Simulation summary

HSE06-D3//r2SCAN+rVV10 predicts that bis(1-dimethylamino-2-propoxo)nickel adsorbed on α-cristobalite SiO2(101) with 4.9 single silanols per nm² (coverage 0.61 per nm², intact) (remark: the same calculation in r2SCAN+rVV10 missed its lab check) has an E$_{ads}$ (negative for stable adsorption) of -1.86 eV.
RPBE-D3//r2SCAN+rVV10 predicts that CoCp2 adsorbed on Si(100)-(2×1), with one H on each dimer atom (coverage 0.85 per nm², intact) (remark: not checked against measurements; the gap nearly closes, so it's sensitive to the cell and method) has an E$_{ads}$ (negative for stable adsorption) of -0.51 eV.